Simulation summary

Crystal & Symmetry & Case & Functional & Cell volume per atom [Å³/atom] \\
\hline
hexagonal Cd2 In1 O5 Sc1 & P6$_3$/mmc & - & PBEsol & 14 \\
Mo2Pt4NiSi5 & Pm & -2% uniaxial strain along [001] & PBEsol & 14 \\
trigonal C3 Mo1 Ta1 W1 & P3m1 & - & MACE-MPA-0 (machine-learned potential) & 11 \\
Cu2Co2AsSb & P4mm & +0.75% uniaxial strain along [110] & SevenNet-l3i5 (machine-learned potential) & 14 \\